DFT results

Formula; System; Functional; Remark; (+/-) transition level below the conduction band [eV]
F_O in a-InGaZnO₄ (cooling rate 270 K/ps); at an O site with original bond lengths of 1.89, 1.95 and 2.10 Å (Zn–O) and 2.17 Å (In–O); HSE06 (relaxed in HSE06); "a learned potential made the glass; not checked against measurements; one site in one model; includes a lasting rearrangement of the glass"; -0.08